First-principles data

crystal	space group	system	lab value	theory	remark	CBM depth below vacuum [eV]
Ge	-	(1 1 0) slab, H-capped slab of thickness 16.1 Å	-	GGA-PBEsol	-	3.8
zinc-blende AlN	-	(1 1 0) slab, 9.3-Å-thick slab	AlN (wurtzite, P63mc): electron affinity 1.9 eV (298 K)	r²SCAN	-	2.8
Hf2S3Se	Cm	sheet, 3 layers	-	rVV10	-	5.2
InGaPAs	R3m	(11-20) surface, 4.1 Å film	-	DFT-LDA	-	3.8
GaSe	-	Ga<sub>Se</sub><sup>0</sup> in a sheet, periodic cell with 36 atoms	-	HSEsol	doubtful	4.9
SnGeBi<sub>4</sub>S<sub>8</sub>	C2/m	atomically thin sheet, 2 monolayers	-	r2SCAN+rVV10	-	5.3
GaSb	-	thin (10-10)-oriented layer, slab thickness of about 11 Å	-	HSE06@PBE	-	3.8
Ti<sub>2</sub>N<sub>2</sub>O	Cmc2<sub>1</sub>	(1 1 0) slab, 5.2-Å-thick slab	-	GGA-PBE	-	2.7